formula  space group  case  functional  remark  top zone-centre optical mode [cm-1]
BaZn4GeSi2  P4/mmm  -  PET-OMat-S (machine-learned potential)  without LO-TO splitting  337
RbO$_{2}$Cl  #63  biaxially strained by +1% in the (001) plane  r²SCAN+D4  without LO-TO splitting  830